First-principles data

r²SCAN run on substitutional tantalum (Ta_Hf) near the interface in an amorphous HfO₂-on-InGaZn₄O₇ stack, both layers amorphous, a-HfO₂ side, 0.8 Å from interface 1, site with 5 O nearest neighbors (remark: one site in one model; shallow levels aren't counted; includes a wider rearrangement of the stack) finished: thermodynamically stable charge state for all Fermi levels in the gap of amorphous InGaZn₄O₇ = 1 e